Computed values

Compound; Space group; Theory; Result
Sc6CoSb2; P-62m; r2SCAN+rVV10; bulk elastic modulus 80 GPa
triclinic Cu16Mo8O31S; P1, triclinic; r2SCANh; V/N 14.5 Å^3/atom